DFT results

PBEsol+SOC run on Ta₃Ti₃WIr₅ (Cmmm, #65), 2/2 SL (remark: doubtful: it includes the strain energy of another functional's geometry) finished: formation energy per atom = -0.58 eV atom⁻¹
PET-OMat-S (machine-learned potential) run on LaCuZn₂Si (Imm2, #44) finished: formation energy per atom = -0.44 eV atom⁻¹
MS0 run on Ti₂Fe₂Ni₂GaAl (P4̄m2, #115) (remark: doubtful: it includes the strain energy of another functional's geometry) finished: formation energy per atom = -0.59 eV atom⁻¹
N12 run on TaNb₃Co₂Ni₂ (I4mm, #107), 1/1 SL (remark: doubtful: it includes the strain energy of another functional's geometry) finished: formation energy per atom = -0.15 eV atom⁻¹